Computed values

With LDA + Kubo-Greenwood on PBEsol geometries, we obtain for a random distribution of Zn on the Al sublattice of scandium trialuminide [Pm-3m] (16% of Al sites, equivalent to 12.0 per 100 total lattice sites, no thermal vibrations, isotropic average) an electrical resistivity in the T → 0 limit of 12.0 μΩ-cm and a residual resistivity per unit defect concentration of 1.0 μΩ cm per % of sites.
With PBEsol + Kubo-Greenwood, we obtain for a random distribution of S on the Cu sublattice of copper [Fm-3m] (5.8 defects per 100 lattice sites, static lattice, directionally averaged) an electrical resistivity in the T → 0 limit of 50.7 μΩ-cm and a residual resistivity per unit defect concentration of 8.8 μΩ cm per % of sites.
Calculations on a random distribution of W on the Ta sublattice of tantalum metal [Im-3m] (12.0 defects per 100 lattice sites, static lattice, directionally averaged) with r2SCAN + Kubo-Greenwood on PBEsol geometries yield an electrical resistivity in the T → 0 limit of 4.7 μΩ-cm and a residual resistivity per unit defect concentration of 0.39 μΩ cm per % of sites.
With r2SCAN + Kubo-Greenwood on PBEsol geometries, we obtain for a random distribution of Cl on the Mo sublattice of molybdenum [Im-3m] (3.0 defects per 100 lattice sites, static lattice, directionally averaged) an electrical resistivity in the T → 0 limit of 29.5 μΩ-cm and a residual resistivity per unit defect concentration of 9.8 μΩ cm per % of sites.
Calculations on a random distribution of Ti on the Al sublattice of titanium trialuminide [I4/mmm] (D0_22, concentration 3.1/100 of all sites, i.e. 4% of the Al sublattice, initialized ferromagnetically, frozen ions, orientationally averaged, spin-up and spin-down conductivities added) with r2SCAN + Kubo-Greenwood on PBEsol geometries (remark: spin mixing could raise it; this functional tends to overestimate metals' moments; relaxed without spin) yield an electrical resistivity in the T → 0 limit of 70.8 μΩ-cm and a residual resistivity per unit defect concentration of 23 μΩ cm per % of sites.